First-principles data

dissociative electron attachment to gas-phase WOCl4(OH2) producing WOCl4⁻ and H2O; B2GP-PLYP-D3(BJ)//ωB97X-D3(BJ) (remark: not checked against measurements); thermochemical threshold energy at 0 K: -2.89 eV
gas-phase dissociative ionization e⁻ + CoCp(NH3) → Co(NH3)⁺ + Cp + 2 e⁻; ωB97M-V//ωB97X-D3(BJ) (remark: not checked against measurements; an electronic state is unsure); thermochemical threshold energy at 0 K: 9.31 eV
gas-phase electron-impact dissociative ionization HfH3 + e⁻ → H⁺ + HfH2 + 2e⁻; ωB97M-V//ωB97X-D3(BJ) (remark: not checked against measurements; spin-contaminated); thermochemical threshold energy at 0 K: 16.59 eV
gas-phase electron–TeO2(OH)2 collision process yielding the TeO(OH)2⁺ fragment ion, a neutral O atom and 2 free electrons; B2GP-PLYP-D3(BJ)//ωB97X-D3(BJ) (remark: not checked against measurements); thermochemical threshold energy at 0 K: 12.16 eV
gas-phase electron–GeOI collision process yielding the GeO⁺ fragment ion, a neutral I atom and 2 free electrons; CCSD(T)//ωB97X-D3(BJ) (remark: not checked against measurements); thermochemical threshold energy at 0 K: 11.25 eV
dissociative (e,2e) reaction of gas-phase HfO yielding Hf⁺ and atomic O; ωB97M-V//ωB97X-D3(BJ) (remark: not checked against measurements; includes a large, rough spin-orbit shift; spin-contaminated; an atom's spin-orbit lowering may be too small); thermochemical threshold energy at 0 K: 14.66 eV
gas-phase electron-impact dissociative ionization CF2Cl + e⁻ → F⁺ + CFCl + 2e⁻; B2GP-PLYP-D3(BJ)//ωB97X-D3(BJ) (remark: not checked against measurements); thermochemical threshold energy at 0 K: 21.38 eV
gas-phase dissociative ionization e⁻ + SnH2(PMe3) → SnH2 + PMe3⁺ + 2 e⁻; ωB97M-V//ωB97X-D3(BJ) (remark: not checked against measurements); thermochemical threshold energy at 0 K: 8.91 eV